First-principles data

formula	symmetry	method	ΔEf [eV atom⁻¹]
Lu2TeSeH2	P-6m2	DFT-r2SCAN	-1.37
CsNaCaH4	I4mm	DFT-PBEsol	-0.27
Zn2Au2LaB	No. 123	AM05	-0.22
Ga3NP2	Imm2	DFT (LDA)	-0.37